Relaxed structures from a DFT study of N on O's site near the interface of amorphous HfO2 on amorphous InGa3Zn2O8

They can include metastable forms and reference structures, such as a clean host or a free molecule. Learned potentials proposed many of the starting structures, and made any amorphous part.

A periodic cell (Ga30Hf40In10NO159Zn20, net moment 1 μB), relaxed in r2SCAN:
260
Lattice="11 0 0 0 11 0 0 0 25.96" pbc="T T T"
O 6.296 8.388 0.005
Ga 0.877 4.841 0.189
O 0.631 1.321 0.36
Ga 1.819 9.346 0.545
O 4.519 5.738 0.731
O 4.283 10.982 0.652
O 0.546 8.04 0.815
O 10.282 5.826 0.942
O 3.456 8.453 0.905
Zn 4.771 1.883 0.978
In 9.732 2.437 1.08
O 7.702 9.953 1.326
Zn 7.286 0.848 1.715
O 1.838 5.502 1.678
O 7.182 5.861 1.705
Zn 7.085 7.965 1.783
In 9.792 9.808 1.821
O 1.044 10.36 1.925
Ga 1.403 1.291 2.112
O 6.222 2.615 2.133
Zn 5.714 4.568 2.075
Ga 4.506 9.77 2.084
O 3.159 2.021 2.166
Ga 0.513 6.768 2.268
O 9.04 7.772 2.329
O 0.589 3.03 2.366
O 9.344 0.858 2.458
O 8.894 3.72 2.544
Ga 8.897 5.606 2.526
In 3.471 6.762 2.458
Zn 2.635 3.833 2.691
O 5.234 8.075 2.851
O 5.772 0.055 2.973
O 1.711 7.855 3.155
O 4.243 4.893 3.368
O 3.349 10.162 3.469
Zn 7.554 2.863 3.621
O 10.591 5.791 3.555
Zn 4.054 1.008 3.696
Ga 1.508 9.666 3.72
Ga 0.164 4.062 3.875
O 1.177 0.759 4.048
O 10.307 9.64 3.973
O 8.173 6.046 4.285
In 10.087 0.796 4.49
In 9.061 7.947 4.483
Ga 6.747 10.652 4.461
O 1.898 4.258 4.553
Ga 5.453 7.88 4.703
O 7.104 8.886 4.681
O 8.021 0.978 4.921
O 3.468 6.891 4.86
O 10.231 2.96 5.015
O 6.601 3.553 5.093
Ga 3.465 5.042 5.151
O 3.684 1.98 5.252
Ga 7.21 5.185 5.548
O 1.623 9.336 5.58
O 5.889 6.433 5.709
O 5.868 0.251 5.962
In 1.902 1.258 6.003
Ga 2.751 8.026 6.097
Zn 5.063 2.896 6.171
O 4.566 8.697 6.315
O 9.733 7.91 6.446
O 10.813 0.338 6.534
Zn 0.014 9.327 6.663
Ga 7.465 1.119 6.755
Ga 10.423 3.398 6.787
O 4.072 4.529 6.825
Ga 4.736 10.384 7.092
O 10.528 5.154 7.237
O 1.042 2.661 7.3
O 7.935 5.181 7.269
O 3.033 0.037 7.383
Zn 5.637 7.239 7.401
O 6.314 2.32 7.569
O 9.079 2.317 7.569
Ga 9.111 6.615 7.6
O 2.01 7.443 7.675
O 8.317 10.765 7.776
Ga 9.941 0.625 8.203
Zn 0.91 5.883 8.239
O 7.393 7.643 8.202
O 0.381 9.853 8.635
O 5.783 10.389 8.586
In 7.674 3.616 8.694
Ga 4.188 4.679 8.755
Ga 7.448 9.413 8.835
O 4.52 6.679 8.868
Ga 2.187 10.37 8.887
Zn 1.735 2.68 9.013
O 3.75 2.876 9.111
Zn 5.487 1.511 9.155
O 10.2 6.883 9.18
Ga 2.822 7.409 9.408
O 5.978 4.641 9.539
O 3.443 9.191 9.543
O 2.346 5.482 9.559
O 1.941 0.8 9.973
O 9.915 1.023 10.036
Ga 10.706 8.702 9.976
O 7.147 2.101 10.112
O 8.94 9.296 10.084
In 6.322 6.639 10.151
O 8.829 4.161 10.477
O 6.406 8.819 10.465
O 1.321 7.87 10.566
O 4.838 0.69 10.741
Ga 9.547 5.865 10.655
Ga 4.847 9.87 10.652
O 1.121 3.18 10.753
Ga 8.274 0.929 10.954
In 3.355 2.052 11.137
Zn 0.496 0.488 11.171
O 8.145 6.86 11.153
Ga 1.837 4.866 11.384
Zn 7.274 3.47 11.66
O 3.525 4.079 11.65
O 10.971 5.357 11.664
Ga 7.947 8.775 11.683
O 0.06 9.639 11.823
O 5.162 6.629 11.88
In 10.328 3.112 12.05
N 7.569 10.668 12.168
O 4.475 9.357 12.371
O 8.442 2.046 12.499
Ga 4.792 5.01 12.525
Ga 1.118 8.089 12.465
O 2.074 6.377 12.773
O 2.952 1.082 12.91
O 0.125 1.294 12.917
O 6.086 3.836 13.063
Zn 5.676 8.051 13.173
O 1.244 3.786 13.331
O 10.576 7.461 13.387
O 7.577 8.167 13.377
Zn 10.332 10.439 13.434
Zn 3.416 10.282 13.576
O 9.615 4.247 13.737
Hf 0.178 5.554 13.83
O 2.103 8.67 14.021
Hf 7.349 0.887 14.093
Hf 1.772 2.082 14.129
O 4.224 5.279 14.304
Zn 8.957 7.544 14.536
Hf 3.121 6.94 14.644
O 8.821 10.729 14.661
O 5.673 1.888 14.919
O 4.883 7.92 14.944
O 0.254 10.499 15.125
Hf 5.316 3.843 15.186
O 6.137 10.495 15.235
O 8.511 2.165 15.317
O 1.591 5.729 15.3
O 3.028 10.84 15.404
O 3.148 2.889 15.476
O 7.038 4.939 15.607
O 9.987 5.954 15.579
Hf 8.896 4.168 15.697
O 0.661 1.917 15.814
Hf 9.94 0.831 16.068
Hf 1.53 9.429 16.144
O 7.987 7.866 16.172
Hf 4.697 0.603 16.284
Hf 6.164 8.747 16.361
O 2.663 7.663 16.571
O 10.942 8.084 16.779
O 10.946 4.044 16.94
Hf 0.604 6.163 17.024
Hf 1.869 2.986 17.167
O 5.276 3.983 17.179
O 4.723 9.782 17.476
O 9.924 10.395 17.526
O 5.454 7.199 17.592
O 6.037 1.173 17.705
O 8.417 4.3 17.672
Hf 6.776 5.576 17.831
Hf 9.069 8.486 17.805
O 3.503 1.774 17.851
O 9.562 1.848 17.854
O 2.082 10.096 17.895
O 2.136 4.845 17.98
O 7.328 9.593 18.013
Hf 3.64 8.085 18.393
O 1.056 1.778 18.635
O 8.18 6.813 18.71
Hf 10.058 3.65 18.826
Hf 5.271 2.79 18.853
O 10.73 5.754 18.863
O 1.664 7.545 19.023
Hf 10.155 0.468 19.23
Hf 6.548 0.008 19.34
Hf 2.686 0.474 19.33
O 6.1 4.716 19.488
O 3.829 6.42 19.634
O 10.101 8.397 19.582
O 6.967 2.092 19.846
Hf 1.783 5.639 19.897
O 4.666 0.932 20.003
O 3.432 9.43 20.014
O 8.852 4.501 20.215
O 0.807 10.745 20.19
O 8.457 10.815 20.154
O 0.731 3.923 20.295
O 4.155 3.427 20.437
Hf 9.44 6.461 20.431
O 9.87 2.1 20.455
Hf 0.901 8.744 20.536
O 6.209 9.782 20.991
O 2.37 1.588 21.138
Hf 4.733 5.317 21.17
Hf 7.64 3.287 21.309
O 0.392 6.756 21.276
O 8.078 7.676 21.34
Hf 0.573 2.33 21.507
O 2.662 5.585 21.729
Hf 4.404 9.044 21.844
Hf 8.164 9.616 21.845
Hf 4.208 2.007 22.018
O 6.625 4.898 22.011
O 5.31 7.18 21.994
O 10.307 9.449 21.968
O 2.309 8.425 22.088
O 9.117 5.657 22.441
O 6.224 2.142 22.51
O 4.224 10.955 22.515
O 4.234 3.973 22.903
Hf 7.247 6.663 22.945
O 8.701 2.807 22.963
O 0.474 3.487 23.122
Hf 1.651 6.756 23.063
O 0.443 0.94 23.218
O 7.241 8.695 23.512
O 8.709 10.757 23.512
Hf 10.71 10.157 23.772
Hf 9.651 4.385 23.891
O 3.176 1.706 24.021
O 0.365 8.198 23.973
O 4.285 8.911 24.004
Hf 7.104 2.192 24.405
O 3.117 6.356 24.395
O 0.328 5.783 24.503
O 5.807 5.962 24.469
Hf 3.93 10.848 24.548
O 6.074 0.296 24.676
Hf 1.271 2.182 24.651
O 8.512 6.525 24.712
Hf 4.147 4.48 24.788
O 1.916 10.279 24.938
O 8.038 3.906 25.093
Hf 7.514 9.962 25.158
O 5.425 2.996 25.398
Hf 10.212 7.346 25.39
Hf 4.646 7.454 25.356
O 10.684 3.491 25.525
O 2.339 3.819 25.473
O 9.625 9.402 25.52
Zn 7.212 5.476 25.81
O 8.206 1.254 25.883

A periodic cell (Ga30Hf40In10NO159Zn20, charge -1), relaxed in r2SCAN:
260
Lattice="11 0 0 0 11 0 0 0 25.96" pbc="T T T"
O 6.316 8.323 0.006
Ga 0.854 4.807 0.225
O 0.632 1.307 0.366
Ga 1.821 9.303 0.551
O 4.52 5.698 0.723
O 4.277 10.968 0.666
O 0.591 7.959 0.784
O 3.474 8.424 0.906
Zn 4.758 1.868 0.994
O 10.254 5.783 0.976
In 9.715 2.423 1.085
O 7.658 9.947 1.337
Zn 7.257 0.842 1.707
O 1.833 5.488 1.698
O 7.183 5.845 1.694
Zn 7.089 7.945 1.802
In 9.77 9.821 1.82
O 1.03 10.328 1.911
Ga 1.397 1.279 2.116
O 6.209 2.606 2.134
Zn 5.719 4.561 2.104
Ga 4.51 9.758 2.095
O 3.154 2.016 2.186
Ga 0.5 6.754 2.281
O 9.07 7.787 2.293
O 0.589 3.032 2.362
O 9.34 0.847 2.458
Ga 8.892 5.568 2.517
In 3.463 6.773 2.456
O 8.87 3.687 2.561
Zn 2.656 3.832 2.713
O 5.244 8.072 2.861
O 5.751 0.054 2.993
O 1.69 7.845 3.168
O 4.245 4.936 3.381
O 3.331 10.14 3.461
Zn 7.537 2.81 3.642
O 10.574 5.781 3.572
Zn 4.022 0.981 3.726
Ga 1.484 9.656 3.724
Ga 0.191 4.063 3.88
O 1.172 0.744 4.037
O 10.318 9.64 3.964
O 8.134 6.09 4.223
In 10.083 0.8 4.489
In 9.092 7.946 4.472
Ga 6.754 10.652 4.463
O 1.916 4.307 4.55
Ga 5.462 7.898 4.721
O 7.128 8.89 4.67
O 7.997 1.027 4.874
O 3.477 6.966 4.879
O 10.279 2.955 5.019
O 6.532 3.591 5.044
Ga 3.461 5.121 5.165
O 3.638 1.925 5.295
Ga 7.199 5.205 5.487
O 1.665 9.39 5.602
O 5.878 6.438 5.717
O 5.878 0.247 5.966
In 1.891 1.124 6.056
Zn 4.991 2.936 6.156
Ga 2.813 8.103 6.156
O 9.794 7.895 6.425
O 4.631 8.727 6.359
O 10.811 0.281 6.503
Ga 7.429 1.177 6.731
Zn 0.079 9.285 6.744
Ga 10.477 3.419 6.789
O 4.034 4.578 6.836
O 8.017 5.199 7.146
O 10.624 5.166 7.243
Ga 4.816 10.405 7.167
O 1.016 2.551 7.349
Zn 5.689 7.216 7.434
O 9.047 2.348 7.453
O 6.253 2.364 7.522
O 3.1 10.992 7.469
Ga 9.159 6.622 7.6
O 2.112 7.505 7.744
O 8.295 10.782 7.664
Ga 9.897 0.69 8.09
O 7.444 7.627 8.186
Zn 0.974 5.944 8.269
In 7.657 3.682 8.568
O 0.556 9.774 8.648
O 5.828 10.407 8.684
Ga 4.176 4.731 8.778
Ga 7.502 9.416 8.788
O 4.568 6.749 8.92
Zn 1.794 2.641 9.038
Ga 2.303 10.357 9.01
Zn 5.396 1.739 9.243
O 3.759 2.936 9.159
O 10.281 6.907 9.166
O 5.986 4.703 9.486
Ga 2.903 7.463 9.51
O 2.422 5.514 9.577
O 9.98 1.031 9.87
O 3.523 9.242 9.854
O 8.994 9.241 9.916
O 1.977 0.813 10.024
O 7.17 2.159 9.975
Ga 10.78 8.696 9.977
O 8.818 4.366 10.205
In 6.34 6.638 10.249
O 6.43 8.775 10.49
O 1.393 7.824 10.649
Ga 9.604 5.941 10.66
Ga 5.057 10.02 10.714
O 4.804 0.821 10.828
O 1.232 3.205 10.788
Ga 8.362 1.073 10.862
Zn 0.451 0.36 11.066
O 8.198 6.918 11.254
In 3.217 2.047 11.38
Ga 1.91 4.914 11.374
Zn 7.388 3.622 11.466
Ga 8.038 8.836 11.601
O 3.563 4.086 11.734
O 0.033 5.371 11.654
O 10.955 9.554 11.771
O 5.105 6.693 11.966
N 7.887 10.697 12.001
In 10.427 3.202 12.072
O 8.605 2.331 12.206
Ga 1.081 8.141 12.534
O 10.931 1.155 12.719
Ga 4.764 5.041 12.679
O 5.122 9.87 12.713
O 6.273 4.037 12.892
O 2.14 6.308 12.861
O 2.652 0.923 13.027
Zn 9.619 10.76 13.046
Zn 5.775 7.954 13.282
O 1.109 3.606 13.435
O 7.627 8.431 13.436
O 10.616 7.437 13.476
Hf 6.647 0.024 13.729
O 9.553 4.507 13.716
Zn 3.444 10.24 13.659
Hf 0.282 5.542 13.879
O 2.194 8.681 13.984
O 5.496 1.63 14.299
Hf 1.239 1.734 14.258
O 4.438 5.183 14.486
Zn 8.918 7.454 14.56
Hf 3.248 6.806 14.719
O 8.477 10.84 14.687
Hf 6.194 3.58 14.921
O 4.918 7.924 14.995
O 0.354 0.02 15.302
O 10.492 2.39 15.258
O 7.884 2.506 15.442
O 1.704 5.649 15.391
O 5.849 10.43 15.475
O 7.28 5.103 15.624
O 3.174 10.67 15.573
O 2.564 2.332 15.67
Hf 9.258 4.038 15.709
O 10.173 5.969 15.679
Hf 9.465 0.9 16.035
Hf 4.557 1.078 16.115
Hf 1.521 9.576 16.15
O 7.904 7.752 16.256
O 5.106 3.139 16.55
O 2.648 7.68 16.61
Hf 6.093 8.757 16.59
O 10.979 8.171 16.729
O 0.13 4.017 17.047
Hf 0.746 6.276 17.07
Hf 1.925 3.076 17.385
O 9.908 10.444 17.483
O 8.649 4.442 17.622
Hf 7.068 5.766 17.59
O 5.38 7.088 17.56
O 5.899 0.995 17.652
Hf 9.162 8.519 17.772
O 9.366 1.884 17.876
O 2.03 10.113 17.941
O 3.452 1.809 18.04
O 7.434 9.62 17.965
O 2.303 4.933 18.094
O 4.894 9.562 18.133
Hf 3.641 7.981 18.462
O 0.911 1.781 18.599
Hf 5.329 2.751 18.689
O 8.267 6.898 18.745
Hf 10.067 3.641 18.839
O 6.09 4.596 18.804
O 10.785 5.761 18.884
O 1.637 7.519 19.036
Hf 10.068 0.468 19.198
Hf 6.396 10.859 19.295
Hf 2.653 0.432 19.39
O 10.156 8.455 19.56
O 6.925 2.022 19.787
O 3.824 6.44 19.807
Hf 1.743 5.639 19.97
O 4.626 0.859 20.074
O 8.388 10.77 20.148
O 8.82 4.511 20.191
O 3.166 9.41 20.159
O 0.726 3.89 20.306
O 0.727 10.829 20.257
O 4.375 3.441 20.42
Hf 9.466 6.462 20.427
O 9.783 2.106 20.48
Hf 0.949 8.793 20.563
O 6.151 9.698 21.033
O 2.369 1.67 21.124
Hf 7.672 3.179 21.245
Hf 4.645 5.289 21.306
O 0.388 6.788 21.301
O 8.083 7.66 21.33
Hf 0.524 2.271 21.514
O 6.627 4.879 21.806
O 2.589 5.51 21.819
Hf 8.14 9.6 21.834
Hf 4.344 9.012 21.891
Hf 4.247 1.966 21.957
O 10.29 9.44 21.981
O 5.289 7.15 22.082
O 2.267 8.4 22.216
O 9.118 5.63 22.425
O 6.245 2.107 22.499
O 4.181 10.933 22.533
O 4.229 3.932 22.927
Hf 7.245 6.623 22.909
O 8.686 2.785 22.968
O 0.443 3.451 23.118
Hf 1.594 6.731 23.124
O 0.437 0.903 23.224
O 7.275 8.632 23.531
O 8.681 10.737 23.525
Hf 10.676 10.128 23.782
Hf 9.624 4.37 23.898
O 0.276 8.159 23.996
O 4.296 8.902 24.032
O 3.158 1.69 24.051
Hf 7.107 2.151 24.398
O 5.805 5.896 24.445
O 3.106 6.329 24.415
Hf 1.257 2.167 24.649
O 0.297 5.755 24.55
Hf 3.906 10.844 24.566
O 6.062 0.263 24.677
O 8.509 6.437 24.696
Hf 4.131 4.434 24.823
O 1.908 10.233 24.944
O 8.019 3.861 25.104
Hf 7.49 9.923 25.164
Hf 4.656 7.412 25.34
O 5.416 2.955 25.399
Hf 10.16 7.32 25.435
O 10.663 3.466 25.529
O 2.317 3.797 25.496
O 9.6 9.382 25.556
Zn 7.185 5.434 25.806
O 8.201 1.226 25.889

A periodic cell (Ga30Hf40In10NO159Zn20, charge +4, net moment 1 μB), relaxed in r2SCAN:
260
Lattice="11 0 0 0 11 0 0 0 25.96" pbc="T T T"
O 6.311 8.381 0
O 0.64 1.3 0.342
Ga 0.855 4.752 0.307
Ga 1.841 9.334 0.569
O 4.533 5.7 0.732
O 4.306 10.971 0.659
O 0.486 8.098 0.873
O 3.483 8.442 0.903
Zn 4.816 1.864 1.009
In 9.681 2.44 1.04
O 10.316 5.805 0.972
O 7.747 9.916 1.327
Zn 7.322 0.805 1.747
O 1.878 5.533 1.707
O 7.199 5.85 1.717
Zn 7.097 7.959 1.782
In 9.848 9.763 1.794
O 1.127 10.39 1.938
Ga 1.445 1.328 2.071
Zn 5.742 4.565 2.085
Ga 4.544 9.779 2.108
O 3.203 2.042 2.163
O 6.251 2.631 2.178
O 0.645 3.122 2.252
Ga 0.558 6.799 2.296
O 9.393 0.841 2.378
O 9.026 7.733 2.354
In 3.515 6.779 2.458
O 8.937 3.731 2.562
Ga 8.908 5.626 2.561
Zn 2.701 3.846 2.703
O 5.281 8.076 2.852
O 5.82 0.055 2.971
O 1.779 7.882 3.155
O 4.288 4.909 3.394
O 3.418 10.193 3.514
Zn 7.573 2.898 3.641
O 10.618 5.841 3.577
Zn 4.103 1.045 3.713
Ga 1.577 9.7 3.713
Ga 0.191 4.1 3.783
O 10.349 9.645 3.936
O 1.229 0.87 4.006
In 10.128 0.815 4.373
O 8.203 6.012 4.359
In 9.066 7.961 4.48
Ga 6.773 10.671 4.487
O 1.906 4.261 4.58
Ga 5.505 7.854 4.706
O 7.115 8.911 4.74
O 8.047 1.036 4.801
O 3.572 6.939 4.856
O 10.296 3.007 4.955
Ga 3.477 5.082 5.138
O 3.751 2.151 5.202
O 6.813 3.454 5.335
O 1.674 9.35 5.562
Ga 7.293 5.197 5.695
O 5.945 6.437 5.781
O 5.858 0.43 5.919
In 1.909 1.578 5.915
Ga 2.839 8.089 6.066
Zn 5.048 3.021 6.262
O 4.633 8.792 6.339
O 10.877 0.377 6.372
O 9.719 8.011 6.44
Ga 7.399 1.526 6.537
Zn 0.062 9.354 6.589
Ga 10.378 3.603 6.679
O 4.02 4.613 6.859
Ga 4.71 10.534 7.006
O 3.02 0.217 7.275
O 0.972 2.849 7.305
O 10.568 5.321 7.26
O 8.974 2.52 7.356
Zn 5.713 7.366 7.415
O 7.96 5.316 7.457
Ga 9.169 6.752 7.638
O 2.15 7.412 7.633
O 8.161 10.984 7.605
O 6.316 2.468 7.727
Ga 9.808 0.805 7.762
Zn 1.215 5.739 7.968
O 7.428 7.875 8.257
O 0.499 9.727 8.54
O 5.641 10.601 8.642
Ga 7.352 9.688 8.718
Ga 2.192 10.457 8.726
Ga 4.214 4.689 8.772
In 7.712 3.633 8.896
O 4.607 6.749 8.897
Zn 5.353 1.599 9.119
Zn 0.945 2.386 9.109
O 3.828 2.892 9.117
O 10.163 7.149 9.262
O 10.279 1.254 9.441
Ga 2.91 7.499 9.37
O 2.447 5.529 9.516
O 3.458 9.322 9.476
O 5.982 4.634 9.651
O 1.899 0.781 9.932
Ga 10.964 8.723 9.966
In 6.336 6.652 10.138
O 8.81 9.889 10.15
O 9.201 4.189 10.257
O 7.512 1.86 10.423
O 6.394 8.94 10.449
Ga 8.958 0.757 10.6
Ga 9.662 5.923 10.589
Ga 4.84 10.042 10.577
O 1.504 7.877 10.663
O 1.152 3.267 10.771
O 4.907 0.953 10.951
In 3.134 2.209 10.985
O 8.213 6.896 11.136
Ga 1.884 5.033 11.282
Ga 8.007 8.707 11.379
Zn 0.803 0.317 11.47
O 0.057 5.472 11.688
Zn 6.253 2.209 11.839
O 3.46 4.151 11.769
O 10.96 9.546 11.806
In 10.328 3.272 11.931
O 5.403 6.599 11.994
O 10.025 1.137 12.13
O 4.443 9.461 12.28
O 2.309 0.973 12.586
Ga 4.886 4.971 12.561
Ga 1.094 8.073 12.556
N 7.779 10.816 12.732
O 2.061 6.386 12.875
O 5.854 3.498 13.118
Zn 5.661 8.2 13.11
O 7.657 8.799 13.165
O 6.968 0.459 13.283
Zn 3.282 10.315 13.429
O 1.001 3.538 13.451
O 10.551 7.426 13.486
Zn 9.912 10.521 13.482
O 9.47 4.281 13.593
Hf 0.197 5.469 13.877
O 2.09 8.705 14.1
Hf 2.057 2.072 14.299
O 4.285 5.315 14.31
Zn 8.984 7.851 14.433
Hf 3.142 6.929 14.693
O 0.326 10.605 14.807
O 4.973 7.881 14.891
O 3.084 0.268 15.063
O 5.601 1.825 15.241
O 8.769 10.659 15.208
Hf 5.214 3.77 15.266
O 1.638 5.683 15.337
O 8.652 2.183 15.457
O 3.178 3.127 15.534
O 5.804 10.307 15.538
Hf 8.756 4.201 15.56
O 6.93 4.929 15.593
O 10.068 5.751 15.618
O 0.863 1.902 15.826
Hf 7.134 0.782 15.889
O 7.996 7.799 16.014
Hf 10.166 0.858 16.126
Hf 1.279 9.398 16.143
Hf 6.157 8.512 16.437
O 2.69 7.786 16.566
O 10.918 7.955 16.641
Hf 4.26 0.218 16.657
O 0.03 3.903 17.063
Hf 0.598 6.018 17.063
Hf 1.907 3.02 17.29
O 5.314 3.915 17.277
O 10.575 10.305 17.426
O 2.462 10.358 17.508
O 6.072 1.03 17.628
O 8.422 4.189 17.596
O 5.421 7.003 17.584
Hf 9.14 8.405 17.726
O 7.573 9.74 17.787
O 9.425 1.583 17.898
O 3.543 1.784 17.893
Hf 6.777 5.413 17.888
O 4.92 9.57 17.874
O 2.183 4.893 18.012
Hf 3.618 7.931 18.468
O 1.062 1.724 18.609
O 8.191 6.811 18.595
Hf 10.013 3.495 18.826
Hf 5.266 2.714 18.932
O 10.681 5.692 18.865
O 1.614 7.496 18.972
Hf 10.103 0.239 19.268
Hf 2.633 0.459 19.415
Hf 6.494 10.851 19.371
O 10.099 8.459 19.499
O 6.149 4.592 19.582
O 3.795 6.351 19.711
O 6.944 1.955 19.835
O 4.644 0.816 19.943
Hf 1.716 5.581 19.956
O 3.214 9.359 20.015
O 0.838 10.641 20.112
O 0.695 3.841 20.24
O 8.831 4.411 20.186
O 8.388 10.688 20.16
O 9.911 1.929 20.415
Hf 9.416 6.391 20.425
O 4.157 3.354 20.484
Hf 0.944 8.671 20.583
O 6.151 9.67 20.985
O 2.343 1.569 21.146
O 0.357 6.713 21.247
Hf 7.556 3.248 21.308
Hf 4.688 5.255 21.283
O 8.053 7.615 21.296
Hf 0.53 2.283 21.541
O 2.596 5.49 21.767
Hf 4.337 8.98 21.89
O 10.321 9.409 21.942
Hf 8.163 9.538 21.877
O 5.274 7.125 22.023
Hf 4.169 1.977 22.114
O 6.592 4.845 22.07
O 2.298 8.326 22.131
O 9.11 5.618 22.393
O 6.181 2.097 22.494
O 4.168 10.91 22.506
O 8.661 2.806 22.931
O 4.209 3.947 22.958
Hf 7.248 6.617 22.959
O 0.447 3.48 23.107
Hf 1.626 6.659 23.142
O 0.445 0.907 23.214
O 7.275 8.627 23.525
O 8.725 10.71 23.497
Hf 10.724 10.107 23.779
Hf 9.627 4.375 23.903
O 3.175 1.676 24.034
O 0.356 8.138 23.976
O 4.301 8.878 23.999
Hf 7.087 2.151 24.407
O 3.129 6.33 24.408
O 0.324 5.731 24.545
O 5.832 5.935 24.491
O 6.066 0.254 24.634
Hf 3.929 10.809 24.572
Hf 1.258 2.173 24.655
O 8.554 6.411 24.691
Hf 4.141 4.455 24.87
O 1.918 10.225 24.933
O 8.055 3.83 25.137
Hf 7.527 9.95 25.174
O 5.431 2.958 25.408
Hf 10.215 7.297 25.415
Hf 4.674 7.432 25.367
O 10.67 3.454 25.504
O 2.328 3.789 25.511
O 9.624 9.359 25.492
Zn 7.229 5.417 25.831
O 8.171 1.191 25.866
